Q: What does BSE on r2SCAN give for CCuF6OTa (space group P213, #198) (element: O)?
A: The BSE core-exciton binding energy of the first O K-edge peak is 5.9 eV and the oxygen K-edge XANES linear dichroic signal is 0.00 Mb.

Q: What does BSE on r2SCAN give for nitrosonium hexafluoroarsenate ((NO)(AsF6)) (space group I213, #199) (element: O)?
A: The BSE core-exciton binding energy of the first O K-edge peak is 8.4 eV and the oxygen K-edge XANES linear dichroic signal is 0.00 Mb.

Q: What does BSE on r2SCAN give for nitrosonium hexafluorophosphate ((NO)(PF6)) (space group I213, #199) (element: O)?
A: The BSE core-exciton binding energy of the first O K-edge peak is 8.5 eV and the oxygen K-edge XANES linear dichroic signal is 0.00 Mb.